Computed values

## lanthanum platinum antimonide LaPt5Sb in P-1, #2
r²SCAN+rVV10 results
density of states N(E) averaged over approximately E_F ± 0.4 eV: 0.509 states/eV per atom

## lanthanum manganese iron silicide LaMnFeSi2 in I-4m2, #119, neutral iron-site vacancy (VFe), 25-atom simulation cell
TASK results
density of states N(E) averaged over approximately E_F ± 0.4 eV: 0.554 states/eV per atom
spin polarization near E_F: -42.28 %
total spin magnetic moment of the cell: 29.45 μB
largest on-site spin moment: 3.798 μB

## HfTi4C2N3 in I4mm, #107
optPBE-vdW results
density of states N(E) averaged over approximately E_F ± 0.4 eV: 0.333 states/eV per atom

## A15 V3Al, aluminum-site titanium (Ti(Al)), 1 in every 8 substituted
PBEsol results
density of states N(E) averaged over approximately E_F ± 0.4 eV: 1.394 states/eV per atom
largest on-site spin moment: 0.000 μB

## Hf-Ni-Zn compound Hf3Ni2Zn9 in Immm, #71
PBEsol results
density of states N(E) averaged over approximately E_F ± 0.4 eV: 0.481 states/eV per atom

## Hf5VC2N4 in P3m1, #156, neutral nitrogen-site vacancy (v(N)) (site 4 of 4), 48-atom simulation cell
r²SCAN+rVV10 results
density of states N(E) averaged over approximately E_F ± 0.4 eV: 0.293 states/eV per atom

## In-Ni-Sn compound InNiSn in F-43m, #216
HSE06 results
density of states N(E) averaged over approximately E_F ± 0.4 eV: 0.289 states/eV per atom

## Sc2PAs in P6_3/mmc, #194, neutral scandium-site vacancy (VSc), 32-atom simulation cell
PBEsol results
density of states N(E) averaged over approximately E_F ± 0.4 eV: 0.319 states/eV per atom

## Pb3Sn2HgTe6 in Pm
BLYP results
density of states N(E) averaged over approximately E_F ± 0.4 eV: 0.197 states/eV per atom

## tantalum niobium nitride TaNb7N4 in P3m1, #156
SG4 results
density of states N(E) averaged over approximately E_F ± 0.4 eV: 0.428 states/eV per atom

## hexagonal Laves phase MgIr2, neutral magnesium antisite on the iridium site (MgIr) (6-fold site), 36-atom simulation cell
PBEsol results
density of states N(E) averaged over approximately E_F ± 0.4 eV: 0.711 states/eV per atom

## copper sulfide CuS in F-43m, #216
PBEsol results
density of states N(E) averaged over approximately E_F ± 0.4 eV: 0.740 states/eV per atom

## ZrAg2 in I4/mmm, Ta substituting for Zr, 1 in 9
BEEF-vdW results
density of states N(E) averaged over approximately E_F ± 0.4 eV: 0.577 states/eV per atom

## Mn-Pd-Co-Ni compound MnPdCoNi5 in Amm2, #38
r2SCAN results
density of states N(E) averaged over approximately E_F ± 0.4 eV: 0.897 states/eV per atom
spin polarization near E_F: -66.36 %
largest on-site spin moment: 3.686 μB
energy of mixing ΔE_mix (reference states: MnPdNi6 and MnPdCo6, both in space group P-6m2): -5.400 meV per atom

## Ir2Si in Pnma, Co substituting for Ir (site 1 of 2), 1 in 16
MS0 results
density of states N(E) averaged over approximately E_F ± 0.4 eV: 0.475 states/eV per atom

## Ti3Fe4P4 in Immm, Mn substituting for Ti (6-fold site), 1 in 9
PBEsol results
density of states N(E) averaged over approximately E_F ± 0.4 eV: 0.751 states/eV per atom
spin polarization near E_F: 4.94 %
total spin magnetic moment of the cell: 1.663 μB
largest on-site spin moment: 2.921 μB

## CSn2Pb in Pmn21
OFR2 results
density of states N(E) averaged over approximately E_F ± 0.4 eV: 0.402 states/eV per atom

## D88 Zr5Si3, silicon-site lead (PbSi), with 5.56% lead
r2SCAN results
density of states N(E) averaged over approximately E_F ± 0.4 eV: 0.487 states/eV per atom

## Ag2V3S6Te in P-62m, #189, silver-site zinc (Zn(Ag)), 1 in every 6 substituted
HSE06 results
density of states N(E) averaged over approximately E_F ± 0.4 eV: 0.261 states/eV per atom

## V-Mo-Al compound V6MoAl in Pm-3, #200, aluminum-site tin (Sn(Al)), 1 in every 4 substituted
PBEsol results
density of states N(E) averaged over approximately E_F ± 0.4 eV: 1.027 states/eV per atom

## Sr2Ag3AlSn4 in P-4m2, neutral Ag-on-Sn antisite (site 1 of 3), 30-atom cell
BEEF-vdW results
density of states N(E) averaged over approximately E_F ± 0.4 eV: 0.313 states/eV per atom

## Au-Cu-In-Sn compound AuCuInSn3 in P3m1, #156, tin-site bismuth (BiSn) (site 4 of 6), 1 in every 18 substituted
PBEsol results
density of states N(E) averaged over approximately E_F ± 0.4 eV: 0.388 states/eV per atom

## Ti-W-Rh-Co compound TiWRh3Co3 in P-4m2, #115, neutral tungsten antisite on the cobalt site (WCo) (next to 2 Co, 6 Rh, 2 Ti and 2 W), 32-atom simulation cell
r2SCAN results
density of states N(E) averaged over approximately E_F ± 0.4 eV: 0.723 states/eV per atom

## Pd7Au in Fm-3m, Co substituting for Pd (next to 2 Au and 10 Pd), 14.3% Co
rev-vdW-DF2 results
density of states N(E) averaged over approximately E_F ± 0.4 eV: 1.442 states/eV per atom
largest on-site spin moment: 2.117 μB